First-principles data

near-interface V_O–H defect in the Al<sub>2</sub>O<sub>3</sub>/GaN(0001) stack, 1.1 Å into the amorphous Al2O3 from interface 1, the Ga face, (0001), of GaN against Al2O3 by HISS (remark: one site in one model; a metastable level in HSE06; the passivant doesn't stay bonded at the defect; includes a wider rearrangement of the stack; the same calculation in HSE06 missed its lab check) → E(+3/+2) − E<sub>V</sub>, with E<sub>V</sub> of GaN 2.79 eV, E(+2/+1) − E<sub>V</sub>, with E<sub>V</sub> of GaN 0.66 eV
near-interface Ga dangling bond (N3 backbonds) + OH, SiO<sub>2</sub> on polar GaN, 0.6 Å into the GaN from interface 1, the Ga face, (0001), of GaN against SiO2 by DFT-r2SCAN (remark: one site in one model; one charge is only metastable; a lower structure may be missing; the passivant also bonds to other atoms; its depth differs with its charge; the same calculation in HSE06 missed its lab check) → E(+2/+1) − E<sub>V</sub>, with E<sub>V</sub> of GaN -0.79 eV, E(+2/0) − E<sub>V</sub>, with E<sub>V</sub> of GaN -0.64 eV
an N vacancy with added F near the interface of Si3N4 on the polar faces of GaN, 1.4 Å into the amorphous Si3N4 from interface 2, the N face, (000-1), of GaN against Si3N4 by TASK (remark: one site in one model; the same calculation in HSE06 missed its lab check) → E(+2/0) − E<sub>V</sub>, with E<sub>V</sub> of GaN 1.55 eV
interstitial H near the Al<sub>2</sub>SiO<sub>5</sub>/GaN(0001) interface, 2.3 Å into the amorphous Al2SiO5 from interface 2, the N face, (000-1), of GaN against Al2SiO5, bonded to 2 O at charge +1, bonded to 1 Al at charge -1 by DFT-r2SCAN (remark: one site in one model; a metastable level in HSE06; the H stays a proton, with its electrons on the stack's own atoms; the same calculation in HSE06 missed its lab check) → E(0/-1) − E<sub>V</sub>, with E<sub>V</sub> of GaN 0.51 eV
gallium vacancy near the heterointerface of pseudomorphic Al<sub>0.25</sub>Ga<sub>0.75</sub>N grown on GaN(0001), 1.6 Å into the GaN from interface 2, the N face, (000-1), of GaN against Al0.25Ga0.75N, at a site bonded to 4 N by HISS (remark: one site in one model; a metastable level in HSE06; the defect moves or rebonds away from this site; the same calculation in HSE06 missed its lab check) → E(+3/+2) − E<sub>V</sub>, with E<sub>V</sub> of GaN 1.63 eV
interstitial O near the HfO<sub>2</sub>/GaN(0001) interface, 3.5 Å into the amorphous HfO2 from interface 1, the Ga face, (0001), of GaN against HfO2, bonded to 3 Hf + 1 O at charge 0, bonded to 4 Hf at charge -2 by DFT-r2SCAN (remark: one site in one model; a metastable level in HSE06; includes a wider rearrangement of the stack; not converged with the cell's size; the same calculation in HSE06 missed its lab check) → E(0/-1) − E<sub>V</sub>, with E<sub>V</sub> of GaN 0.46 eV